First-principles data

Within r2SCAN, an O atom (bonded to 2 In, 1 Ga and 1 Zn; 2.31 Å from the defect) at interstitial H (charge +1; as a hydroxyl; nearest metals Zn at 2.4 Å, Ga at 2.5 Å, In at 2.8 Å, In at 2.9 Å and Zn at 2.9 Å) in amorphous InGaZnO4 (remark: not checked against measurements; a learned potential made the glass; includes a lasting rearrangement of the glass; without the cell's charged background, about 0.2 eV higher per unit of positive charge; with the core hole its sign may differ) is found to have an initial-state O 1s core-level binding energy shift relative to the O average in the defect-free film of 0.22 eV and a change in the atom's initial-state O 1s binding energy on introducing the defect of 0.03 eV.